First-principles data

Ru(0001) (clean) vs. a-TiO2 (4.1 OH nm⁻²), initial uptake of (1,3-cyclohexadiene)(p-cymene)ruthenium with no inhibitor, precursor pressure at the surface 10 Pa; transition-state theory on optB88-vdW//r2SCAN+rVV10 (no better than guessing on published processes) (remark: r2SCAN+rVV10 missed its lab check on sticking probabilities; first steps on ideal surfaces, not a film's selectivity; one patch of a glass that a learned potential made; the limits are for a further step that takes 1 s or no time; this approach missed its lab check on selectivity; uptake on Ru(0001) may be too high; uptake on TiO2 may be too low); lower limit of log10 r_uptake(Ru(0001)) − log10 r_uptake(TiO2) at 250 °C: 0.0; lower limit of log10 r_uptake(Ru(0001)) − log10 r_uptake(TiO2) at 350 °C: 0.0; log10(uptake rate on Ru(0001) / uptake rate on TiO2) at 250 °C, upper limit: 1.8; log10(uptake rate on Ru(0001) / uptake rate on TiO2) at 350 °C, upper limit: 4.8